First-principles data

At the PBEsol ΔSCF on r2SCAN geometries level, a Pt atom (bonded to 1 O at 2.10 Å and 8 Pt at 2.70 to 2.98 Å; in the electrode's outer plane) in a stack of amorphous HfO2 between Pt(111) electrodes (remark: atoms' shifts narrowly missed their lab check; one small model of the interface; the stack has a lower, rebuilt form) shows a ΔE_B(Pt 4f) relative to the mean line inside the electrode of 0.12 eV, a Pt 4f BE shift due to initial-state effects, relative to the average BE inside the electrode of 0.00 eV and a final-state (screening) contribution to the Pt 4f binding-energy shift, referenced to the electrode-interior average of 0.12 eV.